First-principles data

ωB97M-V//r²SCAN+rVV10 run on (111) surface of BaF2, reaction Ba* + F* + Sn(acac)2(g) → Ba(acac)* + SnF(acac)(g) at a top Ba atom (originally bonded to 7 F), 1.48 nm² cell (remark: not checked against measurements) finished: energy of reaction for ligand uptake = 0.01 eV
PBEsol on rescaled r²SCAN geometries run on Cu (Fm-3m), F-S pair (F on Cu's site and S on Cu's site), 108-site supercell, 2.91 Å apart, on lattice sites 2.53 Å apart, sharing no host neighbours (remark: the same calculation in r2SCAN missed its lab check on indium's pairs in Cu and Ag) finished: binding energy E_b (positive values indicate an attractive interaction) = 0.424 eV
HSE06-D3(BJ)//r²SCAN+rVV10 run on otherwise H-passivated Si(001)-2×1 surface, reaction SiH3CH3(g) → SiH2CH3* + H* (dissociative adsorption) at the two atoms of one dimer (bare Ge and bare Ge), 2.36 nm² cell (remark: not checked against measurements) finished: energy of adsorption before reaction, with negative values for bound states = -0.56 eV, reaction energy with the separated reactants as the zero of energy, to the product = -1.99 eV
r2SCAN meta-GGA run on amorphous oxide with a metal composition of In:Ga:Zn = 3:1:1, Ga atom (bonded to 4 O; 2.46 Å from the defect) at interstitial H (charge -1; as a hydroxyl; nearest metals Ga at 2.5 Å, In at 2.7 Å, In at 3.0 Å, In at 3.0 Å and In at 3.3 Å) (remark: such values missed their lab check; a learned potential made the glass; it may ionize in a larger cell; metals trap two of the electrons, and in HSE06 such forms are almost never as stable as charge +1; includes a lasting rearrangement of the glass) finished: ⁷¹Ga quadrupolar coupling constant C_Q = 10.1 MHz, η_Q = 0.66